Simulation summary

reaction SiF* → F* + Si* on Si-terminated tetragonal WSi2(112) precovered with 4.8 Cl per nm², 1.24 nm² cell
functional: harmonic transition-state theory on r2SCAN+rVV10//rev-vdW-DF2
remark: the same calculation in rev-vdW-DF2 missed its lab check on clean surfaces' barriers
200 °C forward rate constant, log10(k/s⁻¹): -5.3
300 °C forward rate constant, log10(k/s⁻¹): -2.2
400 °C forward rate constant, log10(k/s⁻¹): 0.0

the reaction CH3C(CH)OH* → CH3C(CH)O* + H* on Co/Si-terminated CoSi2(110)
functional: harmonic transition-state theory on rev-vdW-DF2
remark: this method missed its lab check on barriers
200 °C forward rate constant, log10(k/s⁻¹): 10.7
300 °C forward rate constant, log10(k/s⁻¹): 11.2
400 °C forward rate constant, log10(k/s⁻¹): 11.5
log₁₀(k_−1/s⁻¹), reverse step, per site with θ = 1 for each reacting adsorbate, T = 300 °C: 5.1

reaction PtCl2(CO)2* + H* → PtCl(CO)2* + HCl* on Si-terminated PtSi(011) (axes b < a < c) precovered with 2.5 H per nm², 1.58 nm² cell
functional: harmonic transition-state theory on r2SCAN+rVV10//rev-vdW-DF2
remark: the same calculation in rev-vdW-DF2 missed its lab check on clean surfaces' barriers; a pose with a barely broken bond is lower; an adsorbed state may be short-lived; it may split as it lands; the barrier may be too high, as the path starts above the reactants' lowest state; may be too fast, as any rise to the separated fragments isn't counted
log₁₀(k_1/s⁻¹), forward step, per site with θ = 1 for each adsorbed reactant, T = 200 °C: 1.0
log₁₀(k_1/s⁻¹), forward step, per site with θ = 1 for each adsorbed reactant, T = 300 °C: 3.1
log₁₀(k_1/s⁻¹), forward step, per site with θ = 1 for each adsorbed reactant, T = 400 °C: 4.6

the reaction AlI3* → AlI2* + I* on Al-terminated Al3Ti(110) precovered with 3.6 N(CH3)2 per nm², 1.4 nm² cell
functional: harmonic transition-state theory on rev-vdW-DF2
remark: this method missed its lab check on clean surfaces' barriers; the layer rearranges into a higher form than its reference, and a lower one may exist; the barrier may be too high, as the path starts above the reactants' lowest state; the saddle has no imaginary mode on a rigid slab; may be too fast, as any rise to the separated fragments isn't counted
200 °C forward rate constant, log10(k/s⁻¹): 0.5
300 °C forward rate constant, log10(k/s⁻¹): 2.5
400 °C forward rate constant, log10(k/s⁻¹): 3.9

the reaction CH3* → CH2* + H* on Si-terminated MnP-type RhSi(011) (axes b < a < c) precovered with 8.8 CH3 per nm², 1.58 nm² cell
functional: harmonic transition-state theory on RPBE//rev-vdW-DF2
remark: the layer rearranges into a lower form than its reference; the layer has a lower arrangement that the search missed; counts from the reactant's rearranged layer; the search may have missed a lower arrangement of the layer
200 °C forward rate constant, log10(k/s⁻¹): 6.0
300 °C forward rate constant, log10(k/s⁻¹): 7.2
400 °C forward rate constant, log10(k/s⁻¹): 8.1

the reaction Mo((CH3)3CN)2(N(CH3)2)2* → Mo(CH3C(CH2)(CH3)N)((CH3)3CN)(N(CH3)2)2* + H* on Mo(321) precovered with 1.8 (CH3)3CN per nm², 1.67 nm² cell
functional: harmonic transition-state theory on optB88-vdW//rev-vdW-DF2
remark: the same calculation in rev-vdW-DF2 missed its lab check on clean surfaces' barriers; it may split as it lands; may be too fast, as any rise to the separated fragments isn't counted
200 °C forward rate constant, log10(k/s⁻¹): 6.8
300 °C forward rate constant, log10(k/s⁻¹): 7.7
400 °C forward rate constant, log10(k/s⁻¹): 8.3

reaction tmeda* → CH3N(CH3)CH2CH2* + N(CH3)2* on Al-terminated Ni2Al3(10-11), tmeda: tetramethylethylenediamine
functional: harmonic transition-state theory on r2SCAN+rVV10//rev-vdW-DF2
remark: the same calculation in rev-vdW-DF2 missed its lab check on barriers
200 °C forward rate constant, log10(k/s⁻¹): 4.3
300 °C forward rate constant, log10(k/s⁻¹): 6.0
400 °C forward rate constant, log10(k/s⁻¹): 7.3
log₁₀(k_−1/s⁻¹), reverse step, per site with θ = 1 for each reacting adsorbate, T = 300 °C: -13.5
log10 of the reactive uptake coefficient per gas-surface collision at T = 300 °C: 0.0

the reaction SiHCl3* → SiHCl2* + Cl* on Si-terminated TaSi2(10-12) precovered with 7.9 CH3O per nm², 1.53 nm² cell
functional: harmonic transition-state theory on r2SCAN+rVV10//rev-vdW-DF2
remark: the same calculation in rev-vdW-DF2 missed its lab check on clean surfaces' barriers; the surface itself rearranges; the layer rearranges into a lower form than its reference; an adsorbed state may be short-lived; the layer has a lower arrangement that the search missed; counts from the reactant's rearranged layer; the top may be too high, as its layer is in a higher form than the reactant's; the search may have missed a lower arrangement of the layer; may include a further rebuilding of the surface; the barrier may be too low, as DFT didn't follow the whole path
200 °C forward rate constant, log10(k/s⁻¹): 2.3
300 °C forward rate constant, log10(k/s⁻¹): 4.2
400 °C forward rate constant, log10(k/s⁻¹): 5.6

CH3C(CH2)(CH3)NH2(ads) → CH3C(CH)(CH3)NH2(ads) + H(ads) on the Co(0001) surface
functional: harmonic transition-state theory on r2SCAN+rVV10//rev-vdW-DF2
remark: the same calculation in rev-vdW-DF2 missed its lab check on barriers
200 °C forward rate constant, log10(k/s⁻¹): 8.5
300 °C forward rate constant, log10(k/s⁻¹): 9.3
400 °C forward rate constant, log10(k/s⁻¹): 9.9
log₁₀(k_−1/s⁻¹), reverse step, per site with θ = 1 for each reacting adsorbate, T = 300 °C: 7.1

elementary step IrF6* → IrF5* + F* on B-covered Ir(111) with 21.3 preadsorbed B atoms per nm², 1.03 nm² cell
functional: harmonic transition-state theory on rev-vdW-DF2
remark: this method missed its lab check on clean surfaces' barriers; the surface itself rearranges; an adsorbed state may be short-lived; the search may have missed a lower arrangement of the layer; may be too fast, as any rise to the separated fragments isn't counted
200 °C forward rate constant, log10(k/s⁻¹): 12.0
300 °C forward rate constant, log10(k/s⁻¹): 12.1
400 °C forward rate constant, log10(k/s⁻¹): 12.2

dissociation step Mo(NH3)P(PF3)2(ad) → MoP(PF3)2(ad) + NH3(ad) on β-Mo2N(001) with mixed Mo/N termination
functional: harmonic transition-state theory on optB88-vdW//rev-vdW-DF2
remark: the same calculation in rev-vdW-DF2 missed its lab check on barriers
200 °C forward rate constant, log10(k/s⁻¹): 2.0
300 °C forward rate constant, log10(k/s⁻¹): 3.9
400 °C forward rate constant, log10(k/s⁻¹): 5.3

SiH3Cl* → SiH2Cl* + H* on Si-terminated IrSi(011) (b < a < c) with 8.9 Cl nm⁻² preadsorbed, 1.57 nm² cell
functional: harmonic transition-state theory on RPBE//rev-vdW-DF2
remark: the saddle has no imaginary mode on a rigid slab; DFT didn't follow the whole path; the reactant is unbound in this method, so this means little
200 °C forward rate constant, log10(k/s⁻¹): -4.8
300 °C forward rate constant, log10(k/s⁻¹): -2.1
400 °C forward rate constant, log10(k/s⁻¹): -0.2

dissociation of adsorbed CuI into Cu and I on the Al-terminated (001) surface of θ-CuAl2 at a C2H5 precoverage of 6.2 nm⁻², 1.46 nm² cell
functional: harmonic transition-state theory on rev-vdW-DF2
remark: this method missed its lab check on clean surfaces' barriers; the surface itself rearranges; the layer rearranges into a higher form than its reference, and a lower one may exist; the layer has a lower arrangement that the search missed; the barrier may be too high, as the path starts above the reactants' lowest state; the saddle has no imaginary mode on a rigid slab
200 °C forward rate constant, log10(k/s⁻¹): 4.8
300 °C forward rate constant, log10(k/s⁻¹): 6.1
400 °C forward rate constant, log10(k/s⁻¹): 7.0

AlH–N(CH3)3 bond cleavage in adsorbed AlH(N(CH3)3), leaving AlH* and N(CH3)3*, on the Al/Ru-terminated (110) surface of RuAl
functional: harmonic transition-state theory on r2SCAN+rVV10//rev-vdW-DF2
remark: the same calculation in rev-vdW-DF2 missed its lab check on barriers; the slab's lower magnetic state isn't used
200 °C forward rate constant, log10(k/s⁻¹): 1.1
300 °C forward rate constant, log10(k/s⁻¹): 3.3
400 °C forward rate constant, log10(k/s⁻¹): 4.9
log₁₀(k_−1/s⁻¹), reverse step, per site with θ = 1 for each reacting adsorbate, T = 300 °C: 7.8

elementary reaction MoBr4(ads) + SiI3(ads) → MoBr3(ads) + SiBrI3(ads) on Mo/Si-terminated tetr-MoSi2(110)
functional: harmonic transition-state theory on r2SCAN+rVV10//rev-vdW-DF2
remark: the same calculation in rev-vdW-DF2 missed its lab check on barriers
log₁₀(k_1/s⁻¹), forward step, per site with θ = 1 for each adsorbed reactant, T = 200 °C: 0.1
log₁₀(k_1/s⁻¹), forward step, per site with θ = 1 for each adsorbed reactant, T = 300 °C: 2.5
log₁₀(k_1/s⁻¹), forward step, per site with θ = 1 for each adsorbed reactant, T = 400 °C: 4.2
log₁₀(k_−1/s⁻¹), reverse step, per site with θ = 1 for each reacting adsorbate, T = 300 °C: 13.1

H abstraction step Rh(N,N′-dimethylacetamidinate)(CO)2* → Rh(CH3NC(CH3)NCH2)(CO)2* + H* on rhodium(111) at an B precoverage of 23.5 nm⁻², 1.57 nm² cell, Me-amd: N,N'-dimethylacetamidinate
functional: harmonic transition-state theory on RPBE//rev-vdW-DF2
remark: the surface itself rearranges; an adsorbed state may be short-lived; the layer has a lower arrangement that the search missed; the search may have missed a lower arrangement of the layer
200 °C forward rate constant, log10(k/s⁻¹): 7.9
300 °C forward rate constant, log10(k/s⁻¹): 8.7
400 °C forward rate constant, log10(k/s⁻¹): 9.3

dissociation of adsorbed CH2N into CH2* and N* on Al-terminated NiAl(100)
functional: harmonic transition-state theory on optB88-vdW//rev-vdW-DF2
remark: the same calculation in rev-vdW-DF2 missed its lab check on barriers
200 °C forward rate constant, log10(k/s⁻¹): 0.3
300 °C forward rate constant, log10(k/s⁻¹): 2.6
400 °C forward rate constant, log10(k/s⁻¹): 4.3
log₁₀(k_−1/s⁻¹), reverse step, per site with θ = 1 for each reacting adsorbate, T = 300 °C: -7.7

reaction Ti(N(CH3)2)2Cl2* → Ti(CH3NCH2)(N(CH3)2)Cl2* + H* on Al-terminated γ-TiAl(110) precovered with 6.6 H per nm², 1.37 nm² cell
functional: harmonic transition-state theory on RPBE//rev-vdW-DF2
remark: the layer rearranges into a lower form than its reference; the layer has a lower arrangement that the search missed; counts from the reactant's rearranged layer; the top may be too high, as its layer is in a higher form than the reactant's; may be too fast, as any rise to the separated fragments isn't counted
200 °C forward rate constant, log10(k/s⁻¹): -3.3
300 °C forward rate constant, log10(k/s⁻¹): -0.3
400 °C forward rate constant, log10(k/s⁻¹): 1.8

the reaction SiH2I2* → SiHI2* + H* on Si-terminated Mo3Si(110) precovered with 8.9 Cl per nm², 1.35 nm² cell
functional: harmonic transition-state theory on RPBE//rev-vdW-DF2
remark: it may split as it lands; the barrier may be too high, as the path starts above the reactants' lowest state; the surface itself rearranges; the layer rearranges into a higher form than its reference, and a lower one may exist; the reactant is unbound in this method, so this means little
200 °C forward rate constant, log10(k/s⁻¹): -28.9
300 °C forward rate constant, log10(k/s⁻¹): -21.8
400 °C forward rate constant, log10(k/s⁻¹): -16.8

hydrogen loss from adsorbed SiH3N(CH3)2 (SiH3N(CH3)2* → SiH2N(CH3)2* + H*) on the Si-terminated C54-TiSi2(111) slab carrying 8.8 preadsorbed CH3/nm², 1.36 nm² cell
functional: harmonic transition-state theory on rev-vdW-DF2
remark: this method missed its lab check on clean surfaces' barriers; the surface itself rearranges; an adsorbed state may be short-lived; it may split as it lands; the barrier may be far too high, as the path may not begin at the reactant's lowest pose; the layer rearranges into a higher form than its reference, and a lower one may exist; may include a further rebuilding of the surface; may be too fast, as any rise to the separated fragments isn't counted
200 °C forward rate constant, log10(k/s⁻¹): 0.0
300 °C forward rate constant, log10(k/s⁻¹): 1.9
400 °C forward rate constant, log10(k/s⁻¹): 3.3

the reaction NiCp(NO)* → Ni(cyclo[CCHCHCHCH])(NO)* + H* on Ni/Si-terminated NiSi(111) precovered with 5.2 Cl per nm², 1.16 nm² cell
functional: harmonic transition-state theory on r2SCAN+rVV10//rev-vdW-DF2
remark: the same calculation in rev-vdW-DF2 missed its lab check on clean surfaces' barriers; the layer rearranges into a higher form than its reference, and a lower one may exist; the barrier may be too high, as the path starts above the reactants' lowest state; the search may have missed a lower arrangement of the layer; may be too fast, as any rise to the separated fragments isn't counted
200 °C forward rate constant, log10(k/s⁻¹): -12.3
300 °C forward rate constant, log10(k/s⁻¹): -7.8
400 °C forward rate constant, log10(k/s⁻¹): -4.7

the reaction H2O* → OH* + H* on Ru(0001) precovered with 1.3 hfac per nm², 1.59 nm² cell, hfac: hexafluoroacetylacetonate
functional: harmonic transition-state theory on RPBE//rev-vdW-DF2
remark: the barrier may be too high, as the path starts above the reactants' lowest state
200 °C forward rate constant, log10(k/s⁻¹): 1.5
300 °C forward rate constant, log10(k/s⁻¹): 3.7
400 °C forward rate constant, log10(k/s⁻¹): 5.2
log₁₀(k_−1/s⁻¹), reverse step, per site with θ = 1 for each reacting adsorbate, T = 300 °C: 2.0

reaction of adsorbed HfI4 with adsorbed H to form adsorbed HfI3 and HI on the Si-terminated (210) surface of HfSi (lattice constants b < c < a)
functional: harmonic transition-state theory on optB88-vdW//rev-vdW-DF2
remark: the same calculation in rev-vdW-DF2 missed its lab check on barriers
log₁₀(k_1/s⁻¹), forward step, per site with θ = 1 for each adsorbed reactant, T = 200 °C: -7.5
log₁₀(k_1/s⁻¹), forward step, per site with θ = 1 for each adsorbed reactant, T = 300 °C: -3.8
log₁₀(k_1/s⁻¹), forward step, per site with θ = 1 for each adsorbed reactant, T = 400 °C: -1.3
log₁₀(k_−1/s⁻¹), reverse step, per site with θ = 1 for each reacting adsorbate, T = 300 °C: 7.7

reaction Al(N(CH3)2)2(MeCp)* → Al(N(CH3)2)(MeCp)* + N(CH3)2* on Al-terminated D023-ZrAl3(110)
functional: harmonic transition-state theory on r2SCAN+rVV10//rev-vdW-DF2
remark: the same calculation in rev-vdW-DF2 missed its lab check on barriers
200 °C forward rate constant, log10(k/s⁻¹): 7.7
300 °C forward rate constant, log10(k/s⁻¹): 8.7
400 °C forward rate constant, log10(k/s⁻¹): 9.4
log₁₀(k_−1/s⁻¹), reverse step, per site with θ = 1 for each reacting adsorbate, T = 300 °C: 1.4
log10 of the reactive uptake coefficient per gas-surface collision at T = 300 °C: 0.0

the reaction TiCpCl3* + H* → TiCl3* + CpH* on Si/Ti-terminated Ti5Si3(0001)
functional: harmonic transition-state theory on rev-vdW-DF2
remark: this method missed its lab check on barriers; the program warned about an electronic state; a much lower path may exist; DFT didn't follow the whole path
log₁₀(k_1/s⁻¹), forward step, per site with θ = 1 for each adsorbed reactant, T = 200 °C: -14.2
log₁₀(k_1/s⁻¹), forward step, per site with θ = 1 for each adsorbed reactant, T = 300 °C: -9.4
log₁₀(k_1/s⁻¹), forward step, per site with θ = 1 for each adsorbed reactant, T = 400 °C: -6.0
log₁₀(k_−1/s⁻¹), reverse step, per site with θ = 1 for each reacting adsorbate, T = 300 °C: -13.8

CH3CHCH2* → CH3CCH2* + H*, Al/Cu-terminated η2-CuAl(001), axes b < c < a
functional: harmonic transition-state theory on RPBE//rev-vdW-DF2
200 °C forward rate constant, log10(k/s⁻¹): 0.9
300 °C forward rate constant, log10(k/s⁻¹): 3.1
400 °C forward rate constant, log10(k/s⁻¹): 4.6
log₁₀(k_−1/s⁻¹), reverse step, per site with θ = 1 for each reacting adsorbate, T = 300 °C: 8.2
log10 of the reactive uptake coefficient per gas-surface collision at T = 300 °C: -9.9

reaction of Hf(CH3O)* with H* forming Hf* and CH3OH* on Hf/N-terminated HfN(100)
functional: harmonic transition-state theory on rev-vdW-DF2
remark: this method missed its lab check on barriers; the saddle is only one stage's, and another may be higher; DFT didn't follow the whole path
log₁₀(k_1/s⁻¹), forward step, per site with θ = 1 for each adsorbed reactant, T = 200 °C: -14.4
log₁₀(k_1/s⁻¹), forward step, per site with θ = 1 for each adsorbed reactant, T = 300 °C: -9.6
log₁₀(k_1/s⁻¹), forward step, per site with θ = 1 for each adsorbed reactant, T = 400 °C: -6.3
log₁₀(k_−1/s⁻¹), reverse step, per site with θ = 1 for each reacting adsorbate, T = 300 °C: 10.7

the reaction Sc(N(CH3)2)3* → Sc(N(CH3)2)2* + N(CH3)2* on Al/Sc-terminated Al3Sc(111) precovered with 5.4 C2H5 per nm², 2.03 nm² cell
functional: harmonic transition-state theory on r2SCAN+rVV10//rev-vdW-DF2
remark: the same calculation in rev-vdW-DF2 missed its lab check on clean surfaces' barriers; the layer rearranges into a higher form than its reference, and a lower one may exist; may be too fast, as any rise to the separated fragments isn't counted
200 °C forward rate constant, log10(k/s⁻¹): -11.2
300 °C forward rate constant, log10(k/s⁻¹): -7.5
400 °C forward rate constant, log10(k/s⁻¹): -4.9
base-10 logarithm of the reaction probability per incident gas molecule at 300 °C, if not blocked by the layer: -16.5

reaction NiCp(NO)* → Ni(NO)* + (Cp)* on Ni-terminated δ-Ni2Si(100) (axes b < a < c) precovered with 3.8 Cl per nm², 1.05 nm² cell
functional: harmonic transition-state theory on RPBE//rev-vdW-DF2
remark: the layer rearranges into a higher form than its reference, and a lower one may exist; an adsorbate's ring lies on the surface, and has nearly left its metal; the barrier may be too high, as the path starts above the reactants' lowest state; may be too fast, as any rise to the separated fragments isn't counted
200 °C forward rate constant, log10(k/s⁻¹): 2.8
300 °C forward rate constant, log10(k/s⁻¹): 4.8
400 °C forward rate constant, log10(k/s⁻¹): 6.1